Computed values

1. Ru6Ta3Mo3Ni4 (space group Fmm2): N12 (remark: doubtful: it includes the strain energy of another functional's geometry) energy of mixing from Ru3Mo3Ni2 and Ru3Ta3Ni2 in the P4mm structure -24.76 meV/atom